DFT results

1. Ba₃VAsO₈ [#166], disordered solid solution: DFT (r2SCAN) E_f -2.83 eV/atom
2. Ta₂V₀.₉₁₇Ni₀.₀₈₃O₆ [#136], disordered solid solution: r2SCAN+U E_f -3.01 eV/atom
3. HfₓNb₁₋ₓO₂ (x = 0.938) [#14], disordered solid solution: DFT (r2SCAN) E_f -3.73 eV/atom
4. (AsₓSb₁₋ₓ)₂Te₃ (x = 0.3665) [#166], disordered solid solution: r2SCAN+rVV10 E_f -0.07 eV/atom
5. MoO₃ [#63]: r2SCAN+rVV10 E_f -2.05 eV/atom; vs experimental value: MoO3 (orthorhombic MoO3 type, Pnma): formation enthalpy = -180.3 kcal/mol (298 K)
6. Mo2.5Ta2.5Si3 [I4/mcm], random alloy: DFT (r2SCAN) E_f -0.52 eV/atom
7. La₈CN₃ [#12]: r2SCAN+rVV10 E_f -0.85 eV/atom
8. Co₂₁Ga₁.₅Hf₀.₅B₆ [#225], disordered solid solution: DFT (r2SCAN) E_f -0.14 eV/atom